[r2SCAN] YMnB in P4/nmm, No. 129: formation energy = -0.32 eV per atom
[HSE06] Ni16Ti7GeO32 in P-43m (remark: the magnetic order is undecided): largest atomic moment = 1.71 μB, magnetisation = 0.00 T
[G0W0 from r2SCAN] K2TiSi3O9 in P63/m: theoretical least direct gap by G0W0 with spin-orbit coupling = 6.48 eV, theoretical excess of the least direct gap over the band gap by G0W0 with spin-orbit coupling = 0.02 eV
[RPBE] (1 2 1)-oriented Y3Cu4Ge4 surface in Immm, No. 71: adsorption energy of O by RPBE = -1.12 eV, adsorption energy of CO by RPBE = -0.62 eV, adsorption energy of O less that of CO by RPBE = -0.50 eV
[r2SCAN+rVV10] K2MgZnF6 in Fm-3m, No. 225: electron effective mass = 0.54 electron masses
[LDA] (0 2 1)-oriented Ca2InN surface in Cmcm, No. 63: work function = 2.79 eV
[r2SCAN] ZrTi in Pmma, No. 51: volume = 20.4 Å³ per atom
[r2SCAN] TbPt4Ag in Cmmm, No. 65: shear modulus = 60 GPa, Young's modulus = 161 GPa